Computed values

Crystal, Space group, Case, Theory, Remark, Result
γ-TiAl, P4/mmm, "+1% uniaxial strain along [001], other dimensions held", EAM (force field), -, E_strain 1.098 meV per atom; uniaxial stress (tension positive) 2.105 GPa
Zr3TiSe8, Cmmm, +1.5% uniaxial strain along [010], PBEsol, -, E_strain 2.233 meV per atom; uniaxial stress (tension positive) 1.980 GPa
Zn4Hg3Se3Te4, "R3m, #160", (0001) in-plane biaxial strain of +2%, r²SCAN, -, E_strain 5.704 meV per atom; direction-averaged in-plane stress σ_ip (positive for tension) 1.581 GPa
wollastonite-type CaGeO3, -, "+2.4% (001) biaxial strain, out-of-plane dimension fixed", PBEsol, -, E_strain 9.259 meV per atom; direction-averaged in-plane stress σ_ip (positive for tension) 4.434 GPa
Co3CuAl3, "R3m, #160", +3% uniaxial deformation along [0001], r²SCAN, doubtful, E_strain 7.422 meV per atom; uniaxial stress (tension positive) 6.323 GPa
Zr2GaB, "R-3m, #166", (11-20) in-plane biaxial strain of +1%, SevenNet-l3i5 (machine-learned potential), -, E_strain 1.633 meV per atom; direction-averaged in-plane stress σ_ip (positive for tension) 1.413 GPa
Zn2Hg2SSe3, "P3m1, #156", (0001) in-plane biaxial strain of +0.8%, r²SCAN, -, E_strain 0.947 meV per atom; direction-averaged in-plane stress σ_ip (positive for tension) 0.759 GPa
Sr3V2O8, "C2, #5", (001) in-plane biaxial strain of +1.6%, PET-OMAD-S+D3(BJ) (machine-learned potential), -, E_strain 2.867 meV per atom; direction-averaged in-plane stress σ_ip (positive for tension) 2.065 GPa